First-principles data

## CuU₃O₁₀ in P1̄
r2SCAN+U results
electrons per atom (filled shells, O 2p): 4.5
band centre from the valence band top (filled shells, O 2p): -2.76 eV

## Tl₃ScNp₂Te₆ in C2/m
r2SCAN+rVV10 results
energy above hull: 8 meV/atom
cohesive energy: 4.04 eV/atom
density: 7.68 g/cm³
formation energy with spin-orbit coupling: -0.958 eV/atom

## NaZn(CO₃)(OH) in Pc
r2SCAN meta-GGA results
elastic constant (C11): 96.9 GPa
elastic constant (C12): 40.1 GPa
elastic constant (C13): 32.0 GPa
elastic constant (C22): 86.1 GPa
elastic constant (C23): 45.4 GPa
elastic constant (C33): 103 GPa

## La₄Sb₂AsS in P2/m
r2SCAN+rVV10 results
band centre from the Fermi level (filled shells, S 3p): -4.31 eV

## AuAl in P2₁/m
r2SCAN meta-GGA results
bulk modulus: 117 GPa

## Sc₄RhPd₅ in C2/m
r2SCAN meta-GGA results
interband ε2 (0.5 eV): 94
interband ε2 (0.75 eV): 46
interband ε2 (1 eV): 33
interband ε2 (1.25 eV): 25
interband ε2 (1.5 eV): 21
interband ε2 (2 eV): 16

## PrPd₂As₂ in I4/mmm
r2SCAN meta-GGA results
plasma frequency: 4.42 eV
rms Fermi velocity: 6.92 ×10⁵ m/s
resistivity times mean free path: 17.8 ×10⁻¹⁶ Ω m²
lowest plasma frequency: 4.10 eV
highest plasma frequency: 4.99 eV
resistivity times mean free path along best axis: 13.7 ×10⁻¹⁶ Ω m²

## GaSbS₃ in Pnma
r2SCAN+rVV10 results
electron mass (along a): 0.60 m_e
electron mass (along b): 0.65 m_e
electron mass (along c): 1.1 m_e

## AgCoPdO₄ in Imma
r2SCAN+U results
computed least direct gap: 0.90 eV

## RuZn₃ in Pm3̄m
r2SCAN meta-GGA results
states at the Fermi level: 0.33 per eV per atom

## V₂Fe₄GeSi in P4/mmm
r2SCAN meta-GGA results
remark: metallic, and in good metals electrons carry most of the heat
bulk over shear modulus: 1.66
longitudinal sound speed: 6.75 km/s
transverse sound speed: 3.90 km/s
mean sound speed: 4.33 km/s
Debye temperature: 571 K
minimum lattice thermal conductivity: 1.6 W/(m K)

## Co₃Sn₅Sb in P2/m
r2SCAN meta-GGA results
states at the Fermi level per eV per atom of its element (Co 3d): 0.77
states at the Fermi level per eV per atom of its element (Sn 5s): 0.034
states at the Fermi level per eV per atom of its element (Sn 5p): 0.23
states at the Fermi level per eV per atom of its element (Sb 5s): 0.039
states at the Fermi level per eV per atom of its element (Sb 5p): 0.30